Computed values

When the thermal ALD cycle for RuAl on the Al-terminated (100) face of RuAl (first half-cycle Ru(acac)3, second half-cycle Al(CH3)3) (doses: 10 Pa for 2 s then 100 Pa for 10 s, with 5 s purges, acac: acetylacetonate) is calculated with a mean-field microkinetic model on rev-vdW-DF2 (worse than guessing on published processes) (remark: this model missed its lab check; the model has no sink for the precursor's carbon, so any that stays limits growth; saturation is unsure, as dense layers rebuild the surface; no growth of RuAl, with solid C favoured; that may be false, as this functional puts deposition too far uphill; not yet steady), the net Al growth per cycle at 200 °C is 0.0070 atoms/nm² and the net Ru growth per cycle at 200 °C is 0.00 atoms/nm².
When thermal ALD of NiAl on Al/Ni-terminated NiAl(110) from Ni(Me-amd)2, then Al(CH3CH(CH2)CH3)3 (doses: 10 Pa for 2 s then 100 Pa for 10 s, with 5 s purges, Me-amd: N,N'-dimethylacetamidinate) is calculated with a mean-field microkinetic model on r2SCAN+rVV10//rev-vdW-DF2 (worse than guessing on published processes) (remark: this model missed its lab check; growth from the precursor alone may be false; the precursor already loosens a ligand as it lands; the model has no sink for the precursor's carbon, so any that stays limits growth; no growth of NiAl, with solid C favoured; that may be false, as this functional puts deposition too far uphill; not yet steady), the net Al growth per cycle at 100 °C is 0.00 atoms/nm² and the net Ni growth per cycle at 100 °C is 0.13 atoms/nm².
We ran a mean-field microkinetic model on rev-vdW-DF2 (worse than guessing on published processes) on thermal ALD of TiAl on Al-terminated γ-TiAl(110) from Ti(N(CH3)2)3Cp, then Al(CH3)2Cl, then H2 (doses: 10 Pa for 2 s then 100 Pa for 10 s then 100 Pa for 10 s, with 5 s purges) (remark: this model missed its lab check; the model has no sink for the precursor's carbon, so any that stays limits growth; no growth of TiAl, with solid TiC favoured; that may be false, as this functional puts deposition too far uphill; not yet steady) and found that its net Al growth per cycle at 100 °C is 0.0062 atoms/nm² and its net Ti growth per cycle at 100 °C is 0.00 atoms/nm².